Simulation summary

Task: estimate the r²SCAN result for the recoil ejection of MoCl from the surface of 1L MoS2 with 2.9 Cl_S substitutions per nm² (kick along the outward surface normal applied to MoCl as a unit, bridging ligands included, 4 Mo-S, 1 Mo-Cl and 2 Cl-Mo surface bonds, Mo 1.90 Å beneath the topmost atom, 1.40 nm² supercell, T = 0 K).
Answer: average Bader charge on the bonded Cl neighbours prior to recoil -0.52 e, average Bader charge on the bonded Mo neighbours prior to recoil 1.10 e and average Bader charge on the bonded S neighbours prior to recoil -0.57 e

Task: estimate the HSE result for an adatom of Ti on free-standing monolayer SnSe (puckered) (remark: the same atoms are lower as another defect; such sites, shapes and spins missed their lab check).
Answer: total spin magnetization for charge state -1 1 μB, nearest-neighbor Ti–Se distance in charge state -1 2.36 Å, vertical height of Ti above the outermost atomic layer of the monolayer, charge state -1 0.17 Å, q_Bader(Ti), charge state -1 1.30 e, total spin magnetization for charge state -2 2 μB and nearest-neighbor Ti–Se distance in charge state -2 2.54 Å

Q: What does r2SCAN molecular dynamics give for a lattice W atom given an initial recoil energy in WSe2 (tungsten selenide) (2H, bonded to 6 Se, 150-atom periodic cell, 0 K, lattice optimised with r2SCAN+rVV10, four-index PKA direction [0.69 0.31 -1 -0.51], 31° from the closest bond, path 1.3 Å from the Se atom lying 2.2 Å ahead) (remark: not checked against measurements; from the kinematics of one head-on collision with a free atom)?
A: The kinematic threshold energy Eth of incident Xe ions for any lasting lattice damage is 26.7 eV and the knock-on threshold Eth (incident electron energy, any stable defect) is 1070 keV.

Q: What does LDA on PBEsol geometries give for randomly placed V atoms on Ir sites in Ir (Fm-3m) (2.9 per 100 lattice sites)?
A: The density of states at the Fermi level is 0.88 states/(eV atom).